crystal  symmetry  case  functional  remark  result
Cu3Ni2Pt  P3m1, #156  (11-20)-oriented surface, 5.2-Å-thick slab  hybrid DFT (HSE06)  -  DOS within ~0.2 eV of E_F 0.264 states/eV per atom; spin polarisation near the Fermi level -16.03 %; largest local spin magnetic moment μ_spin 1.059 Bohr magnetons
Ga2Ni2Ca  P4/nmm, #129  (100)-oriented surface, 8.2-Å-thick slab  mBEEF  -  DOS within ~0.2 eV of E_F 0.550 states/eV per atom
Ni7As2Te  I4/mmm, #139  -  r2SCAN+rVV10  -  DOS within ~0.2 eV of E_F 0.673 states/eV per atom
Sc2ZnGa  -  (110) film, about 9 Å thick, with In for the outermost Ga  hybrid DFT (HSE06)  -  DOS within ~0.2 eV of E_F 0.601 states/eV per atom
Sc2BaAs2  I4/mmm, #139  (100)-oriented surface, 6.6-Å-thick slab  DFT (r2SCAN)  -  DOS within ~0.2 eV of E_F 1.283 states/eV per atom
C14 Laves phase Tc2Sc  -  (10-10)-oriented surface, 9.0-Å-thick slab  WC  -  DOS within ~0.2 eV of E_F 0.875 states/eV per atom
Zn6TiZr5  Cmmm, #65  (010)-oriented surface, 6.9-Å-thick slab  HSE12  doubtful  DOS within ~0.2 eV of E_F 0.510 states/eV per atom
Ni5Fe  Cmmm, #65  -  HSEsol  -  DOS within ~0.2 eV of E_F 0.276 states/eV per atom; spin polarisation near the Fermi level -29.49 %; largest local spin magnetic moment μ_spin 3.437 Bohr magnetons